First-principles data

DFT-r2SCAN gives Nd₄Rh₄Ge₃ (No. 15) an elastic stiffness C44 of 47.8 GPa, an elastic stiffness C55 of 46.6 GPa, an elastic stiffness C66 of 38.8 GPa, an elastic stiffness C15 of -8.6 GPa, an elastic stiffness C25 of 14.0 GPa and an elastic stiffness C35 of 1.8 GPa.